Calculated properties

underdense amorphous InGaZnO4 of density 5.53 g/cm³, Ga atom (bonded to 4 O; 2.64 Å from the defect) at interstitial H (charge -1; as H on metal; nearest metals Ga at 1.6 Å, In at 2.5 Å, In at 2.5 Å, Zn at 2.6 Å and Ga at 2.6 Å) | r2SCAN meta-GGA (remark: not checked against measurements; a learned potential made the glass; usually not the lowest form at this charge; without the cell's charged background, about 0.2 eV higher per unit of positive charge; with the core hole its sign may differ) | Ga 1s binding energy shift without final-state effects, relative to the Ga average in the defect-free film: -0.29 eV | initial-state contribution to the Ga 1s binding energy shift, referenced to the same atom with no defect present: -0.51 eV